r2SCAN+rVV10 gives Hg2IBr (space group I4mm) a volume of 32.6 Å³/atom.
r2SCAN+rVV10 predicts that InPSeS3 (space group P1) has a volume of 25.0 Å³/atom.
r2SCAN+rVV10 gives Fr2CuAsBr6 (space group Fm-3m) a volume of 30.4 Å³/atom.
r2SCAN gives the Sr-Au-Zn compound Sr2AuZn (space group P2_1/m) a volume of 30.3 Å³/atom.